Ti₂Rh₅Si (Pbam) was studied in r²SCAN, where its volume-normalized absorption cross section of a small nanosphere in water (400–700 nm) equals 6.6 μm²/μm³ and its volume-normalized absorption cross section of a small nanosphere in water (700–1350 nm) equals 3.1 μm²/μm³.
Within r²SCAN, TiNbPtAl (Pmmm) is found to have a worst-axis resistivity scaling figure of merit ρ_0 × λ of 14.3 ×10⁻¹⁶ Ω m².
Within r²SCAN, Rb₂KAcF₈ (I4̄m2) is found to have a magnetic polarization J of 0.098 T and a DOS spin polarization at E_F of -100 %.
Within r²SCAN+rVV10, C₈H₈N₂S₂ (P2₁/c) is found to have an electron effective mass m* of 4.60 mₑ.